Simulation summary

RPBE + transition-state theory with r2SCAN vibrations run on hafnium monosilicide (HfSi) [Pnma], 0.2 at% Si above stoichiometry (remark: the same calculation in r2SCAN missed its lab check on diffusion in compounds; a lower path may exist) finished: Ea of the formula-unit net-transport diffusivity (not tracer) at 300 °C, ∥ c = 4.45 eV, common logarithm of the c-axis net-transport diffusivity (not the tracer value) of whole formula units in cm²/s at 100 °C = -61.4, common logarithm of the c-axis net-transport diffusivity (not the tracer value) of whole formula units in cm²/s at 300 °C = -40.6, common logarithm of the c-axis net-transport diffusivity (not the tracer value) of whole formula units in cm²/s at 400 °C = -34.8
RPBE + transition-state theory with r2SCAN vibrations run on dinickel silicide (Ni2Si) [Pnma], 0.2 at% Ni above stoichiometry (remark: the same calculation in r2SCAN missed its lab check on diffusion in compounds; a lower path may exist) finished: Ea of the formula-unit net-transport diffusivity (not tracer) at 300 °C, ∥ c = 2.23 eV, common logarithm of the c-axis net-transport diffusivity (not the tracer value) of whole formula units in cm²/s at 100 °C = -32.5, common logarithm of the c-axis net-transport diffusivity (not the tracer value) of whole formula units in cm²/s at 300 °C = -22.0, common logarithm of the c-axis net-transport diffusivity (not the tracer value) of whole formula units in cm²/s at 400 °C = -19.1